With r²SCAN, we obtain for oxygen-vacancy–nitrogen complex near the interface of an amorphous HfO₂ film on amorphous SiO₂ (distance from interface 1 into the amorphous HfO₂: 5.5 Å) (remark: one site in one model; a lower structure may be missing; not checked against measurements) a passivation reaction energy (negative if exothermic) exchanging atoms with N2 molecules (Fermi level at mid-gap of amorphous HfO2) of 0.23 eV and a passivation reaction energy (negative if exothermic) from NH3, releasing 3/2 H2 (Fermi level at mid-gap of amorphous HfO2) of 1.22 eV.